DFT results

* bare monoclinic ZrO2(-111), C atom (in C4F4; bonded to 2 C, and to Zr of the surface) of reacted hexafluorobutadiene (split into C4F4 (on O and Zr) and 2 × F (on Zr)), coverage 0.75 per nm²: r2SCAN+rVV10 (remark: other products may be lower) shortest bond length C-C 1.33 Å, longest bond length C-C 1.48 Å, bond length C-Zr (to the surface) 2.44 Å, height above the adsorbate-free surface's top heavy atom 0.9 Å
* H–Si(111) (one Si–H bond per top-layer atom), C atom (in C5H3F6O2; bonded to 2 C and O) of reacted hexafluoroacetylacetone (enol) (turned into C5H3F6O2 (with H from the slab, on Si)), adsorbate coverage of 0.87 per nm²: r2SCAN+rVV10 (remark: other products may be lower) shortest bond length C-C 1.34 Å, longest bond length C-C 1.51 Å, bond length C-O 1.34 Å, height above the adsorbate-free surface's top heavy atom 3.6 Å
* gaseous 2-butyne, C atom (bonded to 2 C; one of 2 alike), molecule in isolation: r2SCAN+rVV10 shortest bond length C-C 1.20 Å, longest bond length C-C 1.45 Å
* amorphous Al2O3 surface at a coverage of 7.2 OH per nm², C atom (in a molecule with no bond to the surface; bonded to 2 C and S) of intact adsorbed PhSH, adsorbate coverage of 0.90 per nm²: r2SCAN+rVV10 (remark: one small patch, and a learned potential made the glass; the surface is metastable, as it has a lower form) shortest bond length C-C 1.39 Å, longest bond length C-C 1.40 Å, bond length C-S 1.78 Å, height above the adsorbate-free surface's top heavy atom 0.8 Å